First-principles data

r2SCAN meta-GGA predicts that LuCuSe2 [P2/m] has a calculated energy band gap of 1.08 eV.

DD-RSH-CAM with spin-orbit coupling predicts that La2ThO4Te [P4/mmm] has a calculated excess of the smallest direct bandgap over the fundamental bandgap at the DD-RSH-CAM level of 0.04 eV.

r2SCAN meta-GGA gives CuBeSi [F-43m] a lowest principal value of ρe-ph at 300 K from the r2SCAN functional of 8.38 μΩ-cm, a resistivity ratio of the least conductive to the most conductive direction at the r2SCAN level of 1, a r2SCAN electron-phonon resistivity at 77 K in the Ziman approximation of 0.96 μΩ-cm, a phonon-limited temperature coefficient of resistivity α (300 K) of 0.405 % per K, a Drude relaxation time at 300 K (r2SCAN) of 7.8 fs and a ħω_p (r²SCAN) of 8.64 eV.

r²SCAN+rVV10 with independent particles and HSE06's gap, at 1550 nm gives K3NaAu2As2 [P21/m] (gap: HSE06, wavelength: 1550, thickness: 500) a refractive index at 1550 nm (for photon energies below the direct gap) of 2.91 and a double refraction at 1550 nm (if that is longer than the direct-gap wavelength) of 0.869.

DFT (PBEsol) gives LaTc4Si2 [Cmmm] an ω_log of 20.4 meV, a defect-free London length λL of 70 nm, a ξ0 (clean limit) of 48 nm, a superconducting gap variation over the Fermi surface of 61 % and a λ⟨ω²⟩ of 409 meV².

r²SCAN+rVV10 gives GaTeCl [P213] a formation energy from the elements of -0.79 eV atom⁻¹.

DFT (PBEsol) gives zirconium diarsenide (ZrAs2) [P4/nmm] a resistivity of a square wire of width 8 nm at 300 K of 32.4 μΩ-cm.

DFT-LDA predicts that Al3BS6 [P1] has an attenuation length at a wavelength of 30.4 nm from time-dependent DFT of 285.6 nm, an attenuation length at a wavelength of 58.4 nm from time-dependent DFT of 19.9 nm, a TD-DFT reflectivity R at λ = 30.4 nm of 0.26 %, a TD-DFT reflectivity R at λ = 58.4 nm of 10.3 % and an optical penetration depth at 30.4 nm divided by that at 58.4 nm of 14.4.

r²SCAN+rVV10 gives ScCuSi [Pnma] a cell volume per atom of 15.4 Å³/atom.

r²SCAN with independent particles and HSE06's gap predicts that tin(II) chloride fluoride (SnClF) [Pnma] has an IPA optical dielectric constant of 3.75, an Abbe value of 21.6, a polarization anisotropy of the absorption onset of 0.03 eV and an optical absorption coefficient α at 589 nm of 0.00 per μm.

r²SCAN+rVV10 gives CsGeIBr2 [Amm2] an averaged effective mass of the heavier carrier type (electron or hole) of 0.14 m_0.

r²SCAN+rVV10 gives Ba2GeP2 [P21/c] a static dielectric constant of 16.8.